Calculated properties

GeSe (amorphous), reaction Ge-Ge + NH3 → Ge-NH2 + H-Ge of one molecule with one Ge-Ge bond, saddle point, typical Ge–Ge bond of 2.47 Å (attacked Ge: 2 Se, 2 Ge, leaving Ge: 2 Se, 2 Ge at 91°, 102°, 151° to the bond) by r2SCAN+rVV10 (remark: a learned potential made the glass) => atoms-in-molecules (AIM) charge on the Ge undergoing attack 0.93 e, Bader effective charge of the departing Ge atom 0.65 e, net atomic charge of the molecule's N from Bader analysis -1.30 e, QTAIM charge of the transferred H atom 0.03 e